When Ir on Hf's site in monoclinic HfO2 (space group P21/c) (net spin 0 μB at charge -1 and 1 μB at charge -2) is calculated with HISS (remark: a lower electronic state was found; one charge is never the lowest (negative U); one vibration describes it poorly; from an extrapolated curve; such values missed their lab check), the Huang–Rhys S of the final charge state -2 after a vertical transition at the geometry of charge state -1 is 97.